compound	space group	system	theory	remark	result
hexagonal HgSe	P6<sub>3</sub>/mmc	-	r2SCAN	doubtful	density of states within about 0.2 eV of the Fermi level 0.269 states/eV per atom
trigonal Sn<sub>2</sub>TiSc<sub>3</sub>N<sub>2</sub>	P3m1	(0001) in-plane biaxial strain of -0.8%	r2SCAN	-	density of states within about 0.2 eV of the Fermi level 0.375 states/eV per atom; energy relative to the unstrained cell 1.797 meV/atom; mean in-plane stress, positive in tension -2.319 GPa
cubic Te	Pm-3m	at 3 GPa	r2SCAN	-	density of states within about 0.2 eV of the Fermi level 0.509 states/eV per atom; mean Fermi velocity 16.87 10⁵ m/s
orthorhombic ordered LaAu<sub>2</sub>ZnAl<sub>0.5</sub>Ga<sub>0.5</sub>	C222	under +5.4% shear between [100] and [010]	PBEsol	doubtful: the k-mesh, or the interpolation on it, may be too coarse	density of states within about 0.2 eV of the Fermi level 0.636 states/eV per atom